{"formula": "alpha-Al₂O₃", "sg": "R3̄c, rhombohedral", "case": "C_O–v_O complex, charge +1, spin 1/2, about C1 symmetry, nucleus: Al with 5 O at 1.84 to 2.06 Å and 1 C at 2.08 Å, 2.08 Å from the atom with the most spin", "xc": "DFT-HSE06", "remark": "the isotropic part lacks core polarization", "principal ²⁷Al hyperfine value (smallest in size) [MHz]": 69.4, "principal ²⁷Al hyperfine value (middle in size) [MHz]": 69.5, "principal ²⁷Al hyperfine value (largest in size) [MHz]": 94.2}
{"formula": "AlN", "case": "P_N defect, charge +3, spin 1/2, about C1 symmetry, nucleus: Al with 4 N at 1.87 to 2.01 Å, 3.06 Å from the atom with the most spin", "xc": "DFT-HSE06", "remark": "a lower, rearranged state exists; the isotropic part lacks core polarization", "principal ²⁷Al hyperfine value (smallest in size) [MHz]": 10.3, "principal ²⁷Al hyperfine value (middle in size) [MHz]": 10.9, "principal ²⁷Al hyperfine value (largest in size) [MHz]": 15.8}